Calculated properties

Mg8Ni2Ir (C2/m)
functional: r2SCAN
abs. cross section per particle volume (small sphere in water, 400–700 nm): 15 μm²/μm³
abs. cross section per particle volume (small sphere in water, 700–1350 nm): 5.2 μm²/μm³